r2SCAN run on Sc₄Rh₂PdCu intermetallic (space group R3̄m, rhombohedral) finished: number of electrons in occupied 3d states per Cu atom = 9.7, occupied Cu 3d band centre relative to EF = -3.39 eV
r2SCAN run on Ag₃Cl₂F (space group I4/mmm, tetragonal) finished: number of electrons in occupied 4d states per Ag atom = 9.9, VBM-referenced center of mass of the occupied Ag 4d partial DOS = -2.12 eV, number of electrons in occupied 3p states per Cl atom = 5.6, VBM-referenced center of mass of the occupied Cl 3p partial DOS = -3.82 eV, number of electrons in occupied 2p states per F atom = 5.7, VBM-referenced center of mass of the occupied F 2p partial DOS = -3.46 eV
r2SCAN run on calcium zinc arsenide (CaZnAs₂) (space group P4/nmm, tetragonal) finished: number of electrons in occupied 3d states per Zn atom = 10, occupied Zn 3d band centre relative to EF = -8.01 eV, number of electrons in occupied 4s states per As atom = 1.8, occupied As 4s band centre relative to EF = -10.86 eV, number of electrons in occupied 4p states per As atom = 4.2, occupied As 4p band centre relative to EF = -2.93 eV
r2SCAN run on zirconium gold gallium nitride (Zr₄AuGaN₂) (space group P6̄m2, hexagonal) finished: number of electrons in occupied 4d states per Zr atom = 2.7, occupied Zr 4d band centre relative to EF = -2.76 eV, number of electrons in occupied 5d states per Au atom = 9.5, occupied Au 5d band centre relative to EF = -4.63 eV, number of electrons in occupied 4s states per Ga atom = 1.2, occupied Ga 4s band centre relative to EF = -6.05 eV
r2SCAN run on cobalt palladium telluride (Co₂PdTe₄) (space group Fd3̄m, cubic) finished: number of electrons in occupied 5p states per Te atom = 4.2, occupied Te 5p band centre relative to EF = -3.62 eV
r2SCAN run on CaO₈P₂Pd (space group P3̄, trigonal) finished: number of electrons in occupied 4d states per Pd atom = 7.9, VBM-referenced center of mass of the occupied Pd 4d partial DOS = -3.65 eV, number of electrons in occupied 3p states per P atom = 1.1, VBM-referenced center of mass of the occupied P 3p partial DOS = -5.09 eV, number of electrons in occupied 2p states per O atom = 5.0, VBM-referenced center of mass of the occupied O 2p partial DOS = -2.97 eV
r2SCAN run on YPt₃Cu₂ intermetallic (space group P6/mmm, hexagonal) finished: number of electrons in occupied 4d states per Y atom = 1.9, occupied Y 4d band centre relative to EF = -3.25 eV, number of electrons in occupied 5d states per Pt atom = 9.1, occupied Pt 5d band centre relative to EF = -3.43 eV, number of electrons in occupied 3d states per Cu atom = 9.7, occupied Cu 3d band centre relative to EF = -2.87 eV
r2SCAN run on scandium rhodium germanide (Sc₂Rh₃Ge₅) (space group Cmc2₁, orthorhombic) finished: number of electrons in occupied 4p states per Ge atom = 2.8, occupied Ge 4p band centre relative to EF = -3.57 eV
r²SCAN+rVV10 run on cesium thorium plutonium selenide (Cs₃Th₂PuSe₆) (space group C2/m, monoclinic) finished: number of electrons in occupied 5p states per Cs atom = 6.0, occupied Cs 5p band centre relative to EF = -10.49 eV, number of electrons in occupied 6d states per Th atom = 2.4, number of electrons in occupied 5f states per Th atom = 0.5, occupied Th 5f band centre relative to EF = -3.18 eV, number of electrons in occupied 6d states per Pu atom = 1.8
r²SCAN+rVV10 run on HPOF2 (space group Pbca) finished: number of electrons in occupied 1s states per H atom = 1.0, VBM-referenced center of mass of the occupied H 1s partial DOS = -3.92 eV, number of electrons in occupied 3p states per P atom = 1.4, VBM-referenced center of mass of the occupied P 3p partial DOS = -5.03 eV, number of electrons in occupied 2p states per O atom = 5.0, VBM-referenced center of mass of the occupied O 2p partial DOS = -1.19 eV
r2SCAN run on lanthanum indium silicide (La₂In₃Si) (space group Pmm2, orthorhombic) finished: number of electrons in occupied 5d states per La atom = 2.1, occupied La 5d band centre relative to EF = -1.80 eV, number of electrons in occupied 4f states per La atom = 0.1, occupied La 4f band centre relative to EF = -1.52 eV, number of electrons in occupied 5s states per In atom = 1.0, occupied In 5s band centre relative to EF = -6.41 eV
r²SCAN+U+rVV10 run on sodium copper plutonium chloride (NaCuPuCl₆) (space group P3̄1c, trigonal) finished: number of electrons in occupied 3d states per Cu atom = 9.8, VBM-referenced center of mass of the occupied Cu 3d partial DOS = -1.25 eV, number of electrons in occupied 6d states per Pu atom = 2.2, number of electrons in occupied 5f states per Pu atom = 4.9, VBM-referenced center of mass of the occupied Pu 5f partial DOS = -1.94 eV, number of electrons in occupied 3p states per Cl atom = 5.4